| crystal | system | theory | remark | result |
|---|---|---|---|---|
| pair of neutral Ar and Se atoms in vacuum | spin-polarized (unrestricted), lowest state found | scalar-relativistic LDA | unlike r2SCAN's | excess of α over β electrons at an interatomic distance of 2.4 Å 0.00 |
| pair of neutral In and La atoms in vacuum | spin-polarized (unrestricted), lowest state found | scalar-relativistic MP2 | unlike r2SCAN's | excess of α over β electrons at an interatomic distance of 2.4 Å 0.00 |
| pair of neutral P and Ar atoms in vacuum | spin-polarized (unrestricted), lowest state found | scalar-relativistic Hartree-Fock | unlike r2SCAN's | excess of α over β electrons at an interatomic distance of 0.7 Å 3; excess of α over β electrons at an interatomic distance of 2.2 Å 3 |
| pair of neutral Ni and Cu atoms in vacuum | spin-polarized (unrestricted), lowest state found | scalar-relativistic Hartree-Fock | unlike r2SCAN's | excess of α over β electrons at an interatomic distance of 0.9 Å 5; excess of α over β electrons at an interatomic distance of 1 Å 3; excess of α over β electrons at an interatomic distance of 1.2 Å 3; excess of α over β electrons at an interatomic distance of 1.3 Å 3; excess of α over β electrons at an interatomic distance of 1.4 Å 3; excess of α over β electrons at an interatomic distance of 1.5 Å 3 |
| an isolated pair of neutral Mo and Tc atoms | lowest electronic state found, spin-unrestricted | scalar-relativistic r2SCAN | - | excess of α over β electrons at an interatomic distance of 1.6 Å 1 |
| an isolated pair of neutral Hf and Bi atoms | lowest electronic state found, spin-unrestricted | scalar-relativistic r2SCAN | - | excess of α over β electrons at an interatomic distance of 0.45 Å 1; excess of α over β electrons at an interatomic distance of 0.5 Å 1; excess of α over β electrons at an interatomic distance of 0.6 Å 1; excess of α over β electrons at an interatomic distance of 0.7 Å 1; excess of α over β electrons at an interatomic distance of 0.8 Å 1; excess of α over β electrons at an interatomic distance of 0.9 Å 1 |
| pair of neutral Xe and Hf atoms in vacuum | spin-polarized (unrestricted), lowest state found | scalar-relativistic r2SCAN | - | excess of α over β electrons at an interatomic distance of 1 Å 0.00; excess of α over β electrons at an interatomic distance of 1.1 Å 0.00; excess of α over β electrons at an interatomic distance of 1.2 Å 0.00; excess of α over β electrons at an interatomic distance of 1.3 Å 2; excess of α over β electrons at an interatomic distance of 1.4 Å 4; excess of α over β electrons at an interatomic distance of 2.6 Å 2 |
| pair of neutral Mn and Bi atoms in vacuum | spin-polarized (unrestricted), lowest state found | scalar-relativistic r2SCAN | - | excess of α over β electrons at an interatomic distance of 0.8 Å 2; excess of α over β electrons at an interatomic distance of 0.9 Å 2; excess of α over β electrons at an interatomic distance of 1 Å 2; excess of α over β electrons at an interatomic distance of 1.1 Å 2; excess of α over β electrons at an interatomic distance of 1.2 Å 4; excess of α over β electrons at an interatomic distance of 1.3 Å 4 |
| pair of neutral Cu and W atoms in vacuum | spin-polarized (unrestricted), lowest state found | scalar-relativistic PBE0 | unlike r2SCAN's | excess of α over β electrons at an interatomic distance of 0.5 Å 1 |
| an isolated pair of neutral O and Cd atoms | lowest electronic state found, spin-unrestricted | scalar-relativistic r2SCAN | - | excess of α over β electrons at an interatomic distance of 1.1 Å 0.00; excess of α over β electrons at an interatomic distance of 1.2 Å 0.00; excess of α over β electrons at an interatomic distance of 1.3 Å 0.00; excess of α over β electrons at an interatomic distance of 1.4 Å 0.00; excess of α over β electrons at an interatomic distance of 1.5 Å 0.00; excess of α over β electrons at an interatomic distance of 1.6 Å 0.00 |
| pair of neutral Fe and Sr atoms in vacuum | spin-polarized (unrestricted), lowest state found | scalar-relativistic r2SCAN | - | excess of α over β electrons at an interatomic distance of 1.4 Å 0.00; excess of α over β electrons at an interatomic distance of 1.5 Å 2; excess of α over β electrons at an interatomic distance of 1.6 Å 2; excess of α over β electrons at an interatomic distance of 1.8 Å 2; excess of α over β electrons at an interatomic distance of 2.4 Å 4 |
| an isolated pair of neutral Ca and Mo atoms | lowest electronic state found, spin-unrestricted | scalar-relativistic Hartree-Fock | unlike r2SCAN's | excess of α over β electrons at an interatomic distance of 2.2 Å 6; excess of α over β electrons at an interatomic distance of 2.4 Å 6 |
| pair of neutral Se and Ru atoms in vacuum | spin-polarized (unrestricted), lowest state found | scalar-relativistic r2SCAN | - | excess of α over β electrons at an interatomic distance of 0.35 Å 0.00; excess of α over β electrons at an interatomic distance of 0.4 Å 0.00; excess of α over β electrons at an interatomic distance of 0.45 Å 0.00; excess of α over β electrons at an interatomic distance of 0.5 Å 2; excess of α over β electrons at an interatomic distance of 0.6 Å 2; excess of α over β electrons at an interatomic distance of 0.7 Å 2 |
| pair of neutral Ne and Sc atoms in vacuum | spin-polarized (unrestricted), lowest state found | scalar-relativistic r2SCAN | - | excess of α over β electrons at an interatomic distance of 0.4 Å 1; excess of α over β electrons at an interatomic distance of 0.5 Å 3; excess of α over β electrons at an interatomic distance of 0.6 Å 3; excess of α over β electrons at an interatomic distance of 0.7 Å 3; excess of α over β electrons at an interatomic distance of 0.8 Å 3; excess of α over β electrons at an interatomic distance of 0.9 Å 1 |
| pair of neutral Kr and Ag atoms in vacuum | spin-polarized (unrestricted), lowest state found | scalar-relativistic r2SCAN | - | excess of α over β electrons at an interatomic distance of 0.8 Å 1; excess of α over β electrons at an interatomic distance of 0.9 Å 1; excess of α over β electrons at an interatomic distance of 1 Å 1; excess of α over β electrons at an interatomic distance of 1.1 Å 1; excess of α over β electrons at an interatomic distance of 1.2 Å 1; excess of α over β electrons at an interatomic distance of 1.3 Å 1 |
| pair of neutral O and Ta atoms in vacuum | spin-polarized (unrestricted), lowest state found | scalar-relativistic MP2 | unlike r2SCAN's | excess of α over β electrons at an interatomic distance of 0.8 Å 3 |
| pair of neutral N and Ga atoms in vacuum | spin-polarized (unrestricted), lowest state found | scalar-relativistic r2SCAN | - | excess of α over β electrons at an interatomic distance of 0.125 Å 0.00; excess of α over β electrons at an interatomic distance of 0.15 Å 0.00; excess of α over β electrons at an interatomic distance of 0.2 Å 0.00; excess of α over β electrons at an interatomic distance of 0.25 Å 0.00; excess of α over β electrons at an interatomic distance of 0.3 Å 0.00; excess of α over β electrons at an interatomic distance of 0.35 Å 0.00 |
| pair of neutral Sr and Y atoms in vacuum | spin-polarized (unrestricted), lowest state found | scalar-relativistic MP2 | less sure, as one determinant describes the pair poorly; unlike r2SCAN's | excess of α over β electrons at an interatomic distance of 2 Å 1; excess of α over β electrons at an interatomic distance of 2.4 Å 1; excess of α over β electrons at an interatomic distance of 2.8 Å 3 |
| pair of neutral Ge and Au atoms in vacuum | spin-polarized (unrestricted), lowest state found | scalar-relativistic r2SCAN | - | excess of α over β electrons at an interatomic distance of 0.4 Å 1; excess of α over β electrons at an interatomic distance of 0.45 Å 1; excess of α over β electrons at an interatomic distance of 0.5 Å 1; excess of α over β electrons at an interatomic distance of 0.6 Å 1; excess of α over β electrons at an interatomic distance of 0.7 Å 1; excess of α over β electrons at an interatomic distance of 0.8 Å 1 |
| pair of neutral B and V atoms in vacuum | spin-polarized (unrestricted), lowest state found | scalar-relativistic MP2 | unlike r2SCAN's | excess of α over β electrons at an interatomic distance of 1.2 Å 0.00; excess of α over β electrons at an interatomic distance of 1.3 Å 0.00; excess of α over β electrons at an interatomic distance of 1.4 Å 0.00; excess of α over β electrons at an interatomic distance of 1.5 Å 0.00; excess of α over β electrons at an interatomic distance of 1.6 Å 0.00 |
| pair of neutral Pd and Ba atoms in vacuum | spin-polarized (unrestricted), lowest state found | scalar-relativistic Hartree-Fock | unlike r2SCAN's | excess of α over β electrons at an interatomic distance of 0.7 Å 4; excess of α over β electrons at an interatomic distance of 0.8 Å 4; excess of α over β electrons at an interatomic distance of 0.9 Å 2 |
| pair of neutral C and Nb atoms in vacuum | spin-polarized (unrestricted), lowest state found | scalar-relativistic r2SCAN | - | excess of α over β electrons at an interatomic distance of 0.9 Å 3; excess of α over β electrons at an interatomic distance of 1.1 Å 1; excess of α over β electrons at an interatomic distance of 1.2 Å 1; excess of α over β electrons at an interatomic distance of 1.3 Å 1; excess of α over β electrons at an interatomic distance of 1.4 Å 1 |
| pair of neutral S and I atoms in vacuum | spin-polarized (unrestricted), lowest state found | scalar-relativistic r2SCAN | - | excess of α over β electrons at an interatomic distance of 0.6 Å 3; excess of α over β electrons at an interatomic distance of 0.7 Å 3; excess of α over β electrons at an interatomic distance of 0.8 Å 3; excess of α over β electrons at an interatomic distance of 0.9 Å 3; excess of α over β electrons at an interatomic distance of 1 Å 1; excess of α over β electrons at an interatomic distance of 1.1 Å 1 |
| an isolated pair of neutral Lu and Ir atoms | lowest electronic state found, spin-unrestricted | scalar-relativistic LDA | unlike r2SCAN's | excess of α over β electrons at an interatomic distance of 0.45 Å 2; excess of α over β electrons at an interatomic distance of 0.8 Å 0.00 |